Calculated properties

In on Hf's site near the interface of amorphous HfO2 on amorphous In2O3, 1.3 Å into the amorphous HfO2 from interface 1, at a site bonded to 6 O / DFT (r2SCAN) (remark: one site in one model; a metastable level in HSE06; not converged with the cell's size; the same calculation in HSE06 missed its lab check) / thermodynamic transition level ε(0/-1) relative to the valence band maximum of amorphous In2O3 0.42 eV